Calculated properties

formula  symmetry  system  functional  remark  result
MgPt3O6  Cmmm  lithium dopant on a magnesium site (LiMg), 1 in every 4 substituted  DFT-PBEsol  doubtful  total spin magnetic moment of the cell 0.227 μB; largest atomic spin magnetic moment 0.038 μB
Cd5ZnSe3Te3  P3m1  neutral missing tellurium atom (VTe) (site 1 of 3), 36-atom supercell  r2SCAN+D3(BJ)  -  calculated largest eigenvalue gap in the neighborhood of the Fermi level 0.745 eV; calculated HOMO-LUMO energy gap ΔE_HL 0.745 eV
TiTaAlC  P-6m2  neutral neon interstitial defect (Ne_{i}), 32-atom supercell  DFT-HSE06  -  density of states N(E) averaged over approximately E_F ± 0.4 eV 0.247 states/eV per atom
PdNiGe  P4/nmm  gallium dopant on a nickel site (GaNi), 1 in every 8 substituted  HISS  -  density of states N(E) averaged over approximately E_F ± 0.4 eV 0.293 states/eV per atom
MnIn2SnO6  R3  -  DFT-r2SCAN  -  density of states N(E) averaged over approximately E_F ± 0.4 eV 0.175 states/eV per atom; spin polarization near E_F 99.12 %; largest atomic spin magnetic moment 4.332 μB
NbSn2S6  P-31m  free-standing 2D crystal, thickness of 3 layers  HSE06+D3(BJ)  -  calculated band-gap energy 0.0 eV
AgBi2S3F  P21/m  -  DFT-r2SCAN  -  atomic volume 22 A^3/atom
LaPdGe2Si  I4mm  -  r2SCAN+D3(BJ)-ATM  -  atomic volume 19 A^3/atom